Mo$_2$O$_6$TiV (space group #146) was studied in r2SCAN+U+rVV10, where its max. atomic moment equals 2.00 Bohr magnetons, its net magnetization equals 0.00 T and its energy change from FM to the most stable non-FM ordering equals -255.6 meV per magnetic atom. Within r2SCAN+U, F$_2$Mn$_7$O$_6$ (space group #8) is found to have a max. atomic moment of 4.24 Bohr magnetons and a net magnetization of 0.33 T. Within DFT (PBE), Co$_3$MgMn$_3$P$_4$ (space group #187) is found to have a max. atomic moment of 1.75 Bohr magnetons, a net magnetization of 0.00 T, an abs(P(E$_F$)) of 0.0 % and an energy change from FM to the most stable non-FM ordering of -30 meV per magnetic atom. AuGeMn (space group #129) was studied in DFT (r2SCAN), where its max. atomic moment equals 4.04 Bohr magnetons, its net magnetization equals 0.90 T, its abs(P(E$_F$)) equals 31 % and its energy change from FM to the most stable non-FM ordering equals 15.5 meV per magnetic atom.